Simulation summary

compound & symmetry & method & remark & enthalpy of mixing ΔH_mix from the Fm-3m end members CoAl2 and CoGa2 [meV per atom] \\
\hline
ordered CoAl0.5Ga1.5 & Pn-3m & HSE06 & doubtful: it includes the strain energy of another functional's geometry & -3.871 \\
ordered CoAl1.5Ga0.5 & Pn-3m & HSE06 & doubtful: it includes the strain energy of another functional's geometry & -4.517 \\